Simulation summary

PBEsol gives BiSbAs$_{2}$Cl$_{2}$ (P-6m2) an average DOS within approximately ±0.2 eV of the Fermi level of 0.519 states/eV per atom.

PBE predicts that ordered PdGe$_{0.5}$Si$_{0.5}$ (P2$_{1}$/m) (+2.25% strain applied along the [010] axis) has an average DOS within approximately ±0.2 eV of the Fermi level of 0.273 states/eV per atom.

r²SCAN gives NbVTi$_{2}$Si$_{4}$ (Pmmm) an average DOS within approximately ±0.2 eV of the Fermi level of 0.521 states/eV per atom.

LDA gives Ni$_{3}$ISn$_{2}$N (R3m) an average DOS within approximately ±0.2 eV of the Fermi level of 0.458 states/eV per atom.

WC predicts that Ta$_{2}$NbN$_{3}$ (Cm) has an average DOS within approximately ±0.2 eV of the Fermi level of 0.052 states/eV per atom.

r²SCAN gives Fe$_{6}$PtAg (P4/mmm) an average DOS within approximately ±0.2 eV of the Fermi level of 0.958 states/eV per atom, a near-E$_{F}$ spin polarization of -73.22 % and a maximum site-projected spin moment of 2.965 μ_B.

PBE predicts that SrZn$_{2}$Sb$_{2}$ (P-3m1) (P = 8 GPa) (remark: doubtful) has an average DOS within approximately ±0.2 eV of the Fermi level of 0.046 states/eV per atom.

PBEsol predicts that sodium cobalt oxide (Pmmn) has an average DOS within approximately ±0.2 eV of the Fermi level of 0.770 states/eV per atom and a near-E$_{F}$ spin polarization of -68.67 %.

TPSS gives SrVPb$_{2}$ (I4/mmm) an average DOS within approximately ±0.2 eV of the Fermi level of 0.909 states/eV per atom.

MS2 gives CoCuSn$_{2}$ (P-3m1) ((11-20) in-plane biaxial strain of -1.5%) an average DOS within approximately ±0.2 eV of the Fermi level of 0.573 states/eV per atom and a mean magnitude of the group velocity on the Fermi surface of 6.057 10⁵ m/s.

PBEsol predicts that WC-type molybdenum phosphide has an average DOS within approximately ±0.2 eV of the Fermi level of 0.392 states/eV per atom and a mean magnitude of the group velocity on the Fermi surface of 6.198 10⁵ m/s.

PBEsol predicts that Ca2FeMoBi4 (P-4m2) has an average DOS within approximately ±0.2 eV of the Fermi level of 0.690 states/eV per atom, a near-E$_{F}$ spin polarization of -18.55 % and a maximum site-projected spin moment of 2.456 μ_B.

optB86b-vdW predicts that WHfCAl (R3m) has an average DOS within approximately ±0.2 eV of the Fermi level of 0.456 states/eV per atom and a mean magnitude of the group velocity on the Fermi surface of 3.919 10⁵ m/s.

TPSS gives HfVN$_{2}$ (R-3m) (lattice fixed to that of TiVN$_{2}$) an average DOS within approximately ±0.2 eV of the Fermi level of 0.405 states/eV per atom and a mean magnitude of the group velocity on the Fermi surface of 5.334 10⁵ m/s.

PBEsol predicts that a two-dimensional structure of chromium ditelluride (uniaxial ε = -1.6% along the shortest lattice translation) has an average DOS within approximately ±0.2 eV of the Fermi level of 0.623 states/eV per atom, a near-E$_{F}$ spin polarization of 69.93 %, a maximum site-projected spin moment of 2.463 μ_B, a strain energy E$_{s}$ of 0.966 meV per atom and an in-plane uniaxial stress (+ tensile, − compressive) of -0.453 N/m.

PBEsol gives CoCuAl (P3m1) an average DOS within approximately ±0.2 eV of the Fermi level of 0.876 states/eV per atom, a mean magnitude of the group velocity on the Fermi surface of 2.536 10⁵ m/s, a near-E$_{F}$ spin polarization of -48.07 % and a maximum site-projected spin moment of 1.015 μ_B.

PBE predicts that Ba$_{2}$PbSnO$_{6}$ (P4/mmm) (remark: doubtful) has an average DOS within approximately ±0.2 eV of the Fermi level of 0.048 states/eV per atom.

r²SCAN predicts that Fe$_{3}$PdPtNi (P3m1) has an average DOS within approximately ±0.2 eV of the Fermi level of 0.606 states/eV per atom, a near-E$_{F}$ spin polarization of -59.83 % and a maximum site-projected spin moment of 3.079 μ_B.

PBE predicts that MoAl$_{3}$ (I4/mmm) has an average DOS within approximately ±0.2 eV of the Fermi level of 0.759 states/eV per atom and a mean magnitude of the group velocity on the Fermi surface of 3.124 10⁵ m/s.

PBE predicts that ordered Si$_{0.5}$Sn$_{0.5}$ (Pm) (remark: doubtful) has an average DOS within approximately ±0.2 eV of the Fermi level of 0.072 states/eV per atom.

PBEsol gives SbPt$_{7}$ (Fm-3m) an average DOS within approximately ±0.2 eV of the Fermi level of 1.089 states/eV per atom.

AM05 gives PdNiGe (P3m1) ((0001) in-plane biaxial strain of +1.6%) an average DOS within approximately ±0.2 eV of the Fermi level of 0.579 states/eV per atom.

PBEsol gives Fe$_{3}$Co$_{3}$Mg$_{2}$C$_{2}$ (P4mm) an average DOS within approximately ±0.2 eV of the Fermi level of 0.721 states/eV per atom, a near-E$_{F}$ spin polarization of -68.29 % and a maximum site-projected spin moment of 1.419 μ_B.

PBE gives hcp vanadium (P6$_{3}$/mmc) an average DOS within approximately ±0.2 eV of the Fermi level of 1.787 states/eV per atom.

PBE gives Hf2Ge (I4/mcm) (+2% biaxial strain in the (001) plane) an average DOS within approximately ±0.2 eV of the Fermi level of 0.400 states/eV per atom and an average in-plane stress (tensile positive) of 4.938 GPa.

PBE gives In$_{4}$NP$_{2}$Sb (P-4m2) ([001]–[100] shear strain: +4.5%) (remark: doubtful) an average DOS within approximately ±0.2 eV of the Fermi level of 0.108 states/eV per atom.

LDA predicts that W$_{2}$TiGeSi$_{5}$ (I4mm) has an average DOS within approximately ±0.2 eV of the Fermi level of 0.238 states/eV per atom.

RPBE predicts that Zr$_{2}$WTiSi$_{4}$ (Pm) (-0.8% strain applied along the [100] axis) has an average DOS within approximately ±0.2 eV of the Fermi level of 0.542 states/eV per atom.

PBE predicts that GaNbZr2H6 (Amm2) (at 1.5 GPa) has an average DOS within approximately ±0.2 eV of the Fermi level of 0.369 states/eV per atom.

PBEsol gives CaNi$_{4}$PbSi$_{2}$ (P-6m2) an average DOS within approximately ±0.2 eV of the Fermi level of 0.662 states/eV per atom.

PBE predicts that Li$_{3}$Ag$_{3}$Sn$_{2}$ (R3m) (+1% strain applied along the [1-100] axis) has an average DOS within approximately ±0.2 eV of the Fermi level of 0.261 states/eV per atom, a strain energy E$_{s}$ of -0.263 meV per atom and a uniaxial stress (tension positive) of -0.140 GPa.

WC predicts that tungsten phosphide (Fm-3m) has an average DOS within approximately ±0.2 eV of the Fermi level of 1.063 states/eV per atom and a mean magnitude of the group velocity on the Fermi surface of 5.233 10⁵ m/s.